DFT results

TPSS gives trigonal VTi$_{3}$S$_{4}$Te$_{4}$ (P3m1, No. 156) a magnetization M of 0.08 μ_B/atom. r2SCAN+rVV10 gives tetragonal HfZrTiO$_{6}$ (hafnium zirconium titanium oxide) (I4mm, No. 107) (remark: doubtful) a harmonic mean of the directional hole effective masses of 0.647 m0. CAM-B3LYP predicts that triclinic C$_{20}$H$_{17}$N$_{3}$O$_{3}$ (P1, No. 1) (at 1 GPa) has a calculated E$_{g}$ (direct) of 6.931 eV. PBEsol gives Zr6RuTeSe (P-6) a mean atomic volume of 20.2 Å^3/atom.